DFT results

Cl2PtTe (P-1), ultrathin sheet, 2-layer slab by rVV10 → calculated smallest direct gap 1.249 eV
Ga2VZn (I-4m2) by PET-OMat-S (machine-learned potential) → volume 14.8 Å³ per atom
Ni3Ga2Al (P4/mmm) by DFT-PBEsol → density of states within about 0.2 eV of the Fermi level 0.431 states/eV per atom
GeNi8SiY2 (Immm) by DFT (LDA) (remark: doubtful: it includes the strain energy of another functional's geometry) → energy of formation -0.59 eV per atom
(100)-oriented Ge2STe2 surface (Cmc21), thickness t = 3.8 Å by DFT-PBEsol → calculated band gap 0.00 eV
Co8Sc3Zr (R3m), neutral Co-site vacancy (site 2 of 4), supercell size: 36 atoms by DFT (LDA) (remark: doubtful: the cells may be in different spin or electronic states, so their differences needn't come from the stated change) → density of states within about 0.4 eV of the Fermi level 1.294 states/eV per atom
Pb4Sn4Se5STe2 (Fmm2) by BEEF-vdW → energy of mixing from Pb2Sn2S3Te and Pb2Sn2Se3Te in the Pmm2 structure -1.380 meV/atom
(110)-oriented AuCa2Ga surface (P4/mmm), thickness t = 10.1 Å by HISS+SOC → calculated band gap 0.00 eV